DFT results

strained cells' levels (r2SCAN, without spin-orbit coupling) run on Ag2GaAlTe4 in I-4 finished: holes' deformation potential = 2.4 eV
strained cells' levels (r2SCAN, without spin-orbit coupling) run on α-Al₄SiC₄ finished: holes' deformation potential = 3.5 eV
strained cells' levels (r2SCAN, without spin-orbit coupling) run on CdCu₂GeTeS₃ in Cm, no. 8 finished: holes' deformation potential = 1.9 eV
strained cells' levels (r2SCAN, without spin-orbit coupling) run on Zn₂MgS₃ in Cmc2₁, no. 36 finished: holes' deformation potential = 1.5 eV
strained cells' levels (r2SCAN, without spin-orbit coupling) run on LaTaO4 in Cmc21 finished: holes' deformation potential = 2.3 eV
strained cells' levels (r2SCAN, without spin-orbit coupling) run on Al₂Sr₃As₄ in C2/c, no. 15 finished: holes' deformation potential = 2.4 eV
strained cells' levels (r2SCAN, without spin-orbit coupling) run on thallium gallium telluride in I4/mcm, no. 140 finished: holes' deformation potential = 3.2 eV
strained cells' levels (r2SCAN, without spin-orbit coupling) run on InZnAsTe in R3m, no. 160 finished: holes' deformation potential = 2.2 eV
strained cells' levels (r2SCAN, without spin-orbit coupling) run on MgSb4Se7 in P-3m1, temperature: 900, bands: hse06, carriers: holes, doping: 19 finished: holes' deformation potential = 6.3 eV
strained cells' levels (r2SCAN, without spin-orbit coupling) run on K5AgI4 in I4/mmm finished: holes' deformation potential = 0.9 eV
strained cells' levels (r2SCAN, without spin-orbit coupling) run on AlHg₂CuTe₄ in I4̄, no. 82, temperature: 300, bands: hse06, carriers: holes, doping: 19 finished: holes' deformation potential = 2.1 eV
strained cells' levels (r2SCAN, without spin-orbit coupling) run on wurtzite ZnS in P63mc finished: holes' deformation potential = 2.1 eV
strained cells' levels (r2SCAN, without spin-orbit coupling) run on SnZrO₃ in R3̄, no. 148 finished: holes' deformation potential = 2.6 eV
strained cells' levels (r2SCAN, without spin-orbit coupling) run on GaZnAgTe₃ in Cm, no. 8 finished: holes' deformation potential = 2.6 eV
strained cells' levels (r2SCAN, without spin-orbit coupling) run on BiSb₃Te₆ in R3m, no. 160 finished: holes' deformation potential = 5.6 eV
strained cells' levels (r2SCAN, without spin-orbit coupling) run on thorium oxytelluride in P4/nmm, no. 129 finished: holes' deformation potential = 4.3 eV
strained cells' levels (r2SCAN, without spin-orbit coupling) run on KAgSe in P4/nmm finished: holes' deformation potential = 1.3 eV
strained cells' levels (r2SCAN, without spin-orbit coupling) run on W₃Se₅S in C2/m, no. 12, temperature: 300, bands: hse06, carriers: holes, doping: 19 finished: holes' deformation potential = 3.9 eV
strained cells' levels (r2SCAN, without spin-orbit coupling) run on ordered ZnGeAs₀.₅P₁.₅ in C2, no. 5 finished: holes' deformation potential = 1.7 eV
strained cells' levels (r2SCAN, without spin-orbit coupling) run on BeCdSe₂ in Pna2₁, no. 33 finished: holes' deformation potential = 1.7 eV
strained cells' levels (r2SCAN, without spin-orbit coupling) run on Au₂BaP₄ in Fddd, no. 70 finished: holes' deformation potential = 1.3 eV
strained cells' levels (r2SCAN, without spin-orbit coupling) run on mercurous tungstate in C2/c, no. 15 finished: holes' deformation potential = 4.1 eV
strained cells' levels (r2SCAN, without spin-orbit coupling) run on SnBi₂Te₄ in R3̄m, no. 166 finished: holes' deformation potential = 4.1 eV
strained cells' levels (r2SCAN, without spin-orbit coupling) run on Mg₃SeS₂ in Cc, no. 9 finished: holes' deformation potential = 2.4 eV